DFT results

| Compound | System | Functional | Remark | Result |
|---|---|---|---|---|
| adsorbate-free Ge(001)-(2×1) | reaction SiH2Cl2(g) → SiH2Cl* + Cl* (dissociative adsorption; the two halves go to facing atoms of two dimer rows) at whichever two nearby dimer atoms give the lowest path (bare Ge and bare Ge), slab model with a 2.56 nm² lateral cell | rev-vdW-DF2//r²SCAN+rVV10 | not checked against measurements | E_ads before reaction (negative = bound) -0.44 eV; reaction energy relative to the separated reactants -0.95 eV |
| Br-terminated Si(100)-(2×1) (one Br per dimer atom) | etch step (*Si)2(*SiBr)SiBr + H2O(g) → (*Si)2SiBr(OH) + *SiHBr (H2O breaking the Si-Si dimer bond), simulation box with 1.18 nm² in-plane area | HSE06-D3(BJ)//r²SCAN+rVV10 with a ωB97M-V cluster correction | not checked against measurements | adsorption energy E_ads before reaction (negative = exothermic) -0.15 eV; reaction energy from separated reactants to product 0.06 eV |
| hydroxylated monoclinic HfO₂(1̄11) with 2.3×10¹⁴ cm⁻² terminal and 2.3×10¹⁴ cm⁻² bridging OH groups | reaction O-H* + SiMe2(NMe2)2 → O-SiMe2(NMe2)* + HNMe2 (first ligand exchange), slab model with a 1.31 nm² lateral cell | HSE06-D3(BJ)//r²SCAN+rVV10 | not checked against measurements | E_ads before reaction (negative = bound) -1.46 eV; reaction energy from separated reactants to separated products, best site found -1.86 eV |
| α-cristobalite SiO₂(101) with 4.9 single Si-OH groups per nm² | reaction O-MoCl4* + BH3 → O-MoHCl3* + BH2Cl (ligand swap with a co-reactant; following O-H* + MoCl5 → O-MoCl4* + HCl; the grafted Mo is bonded to one O of the surface), slab model with a 1.63 nm² lateral cell | HSE06-D3(BJ)//r²SCAN+rVV10 with a CCSD(T) cluster correction | not checked against measurements | E_ads before reaction (negative = bound) -0.93 eV; reaction energy from separated reactants to separated products -0.19 eV; E_rxn with the gaseous product still adsorbed, relative to the separated reactants -0.89 eV; desorption energy of the gas-phase product 0.70 eV |
| Cl-terminated Si₀.₅Ge₀.₅(100)-(2×1) with one Cl per dimer atom | etch step (*GeCl)(*Si)2SiCl + HCl(g) → (*Si)2SiCl2 + *GeHCl (HCl breaking the Si-Ge dimer bond), scission of the 2.47 Å bond at the Si center initially coordinated by one Cl (2.05 Å), two Si (2.34, 2.36 Å) and one Ge (2.47 Å), 1.22 nm² cell | r²SCAN+rVV10 | not checked against measurements; one random arrangement of the alloy | adsorption energy E_ads before reaction (negative = exothermic) -0.17 eV; reaction energy from separated reactants to product -0.11 eV |
| Si(001)-(2×1) with H on the surrounding sites and one C atom in the nearest non-bonded equivalent top-layer site | reaction B2H6(g) → BH3* + BH3(g) (dissociative adsorption) at the two atoms of one dimer (bare Si and bare Si), slab model with a 2.36 nm² lateral cell | r²SCAN+rVV10 | not checked against measurements | E_ads before reaction (negative = bound) -0.26 eV; reaction energy from separated reactants to separated products -0.17 eV |
| clean Si₀.₇₅Ge₀.₂₅(001)-(2×1) strained to Si (−1.0%) | reaction SiH4(g) → SiH3* + H* (dissociative adsorption) at the two atoms of one dimer (bare Ge and bare Ge), slab model with a 2.36 nm² lateral cell | RPBE//r²SCAN+rVV10 | not checked against measurements; one random arrangement of the alloy | E_ads before reaction (negative = bound) 0.19 eV; reaction energy relative to the separated reactants -0.89 eV |
| HfF₄ surface with (1̄11) orientation | ligand transfer F* + Hhfac → hfac* + HF, which hands hfac to a top Hf atom (originally bonded to 6 F), periodic surface cell, 1.78 nm² in area | rev-vdW-DF2//r²SCAN+rVV10 | not checked against measurements | E_ads before reaction (negative = bound) -0.79 eV; reaction energy from the separated reactants to the separated products -0.36 eV; energy change from the separated reactants to the products as adsorbed, desorption not included -0.80 eV; desorption energy of the volatile product 0.44 eV |